Task: estimate the rev-vdW-DF2 result for CHCHCHCC adspecies on the Si termination of CoSi2(111).
Answer: shortest C-Si distance (adsorbate C, surface Si) 1.80 angstrom, shortest C-Co distance (adsorbate C, surface Co) 1.94 angstrom, longest C–C bond in the adsorbed species 1.46 angstrom and maximum C–H bond distance in the adsorbate 1.10 angstrom

Q: What does rev-vdW-DF2 give for CH2C(N)N adsorbed on Ni/Si-terminated NiSi(111)?
A: The shortest C-Si distance (adsorbate C, surface Si) is 1.95 angstrom, the shortest N-Si distance (adsorbate N, surface Si) is 1.78 angstrom, the shortest N-Ni distance (adsorbate N, surface Ni) is 1.95 angstrom, the maximum C–H bond distance in the adsorbate is 1.10 angstrom, the carbon–carbon bond length in the adsorbate is 1.47 angstrom and the maximum C–N bond distance in the adsorbate is 1.38 angstrom.

Task: estimate the rev-vdW-DF2 result for adsorbed CH3CHC on Si-terminated tetragonal MoSi2(112) (remark: the surface itself rearranges).
Answer: shortest C-Si distance (adsorbate C, surface Si) 1.86 angstrom, shortest C-Mo distance (adsorbate C, surface Mo) 2.28 angstrom, longest C–C bond in the adsorbed species 1.51 angstrom and internal C-H bond length of the adsorbate 1.10 angstrom

Task: estimate the rev-vdW-DF2 result for CH3NCH2/C54-TiSi2(131) (Si/Ti-terminated, axis convention a < b < c).
Answer: shortest C-Si distance (adsorbate C, surface Si) 1.94 angstrom, shortest N-Si distance (adsorbate N, surface Si) 1.86 angstrom, shortest N-Ti distance (adsorbate N, surface Ti) 2.23 angstrom, maximum C–H bond distance in the adsorbate 1.11 angstrom and maximum C–N bond distance in the adsorbate 1.48 angstrom

Q: What does rev-vdW-DF2 give for CH2CC adspecies on the Si termination of NiSi2(111)?
A: The shortest C-Si distance (adsorbate C, surface Si) is 1.83 angstrom, the longest C–C bond in the adsorbed species is 1.43 angstrom and the internal C-H bond length of the adsorbate is 1.10 angstrom.